First-principles data

Al3 As2 In1 Sb2 [Cm] was studied in PBEsol, where its shear sound speed (polycrystalline) equals 2.540 km s⁻¹ and its Θ$_D$ (elastic) equals 280.6 K. Within PET-OMat-S (machine-learned potential), Co5 Ir1 Ni2 Si4 [I$\bar{4}$2m] is found to have a shear sound speed (polycrystalline) of 2.761 km s⁻¹ and a Θ$_D$ (elastic) of 396.3 K.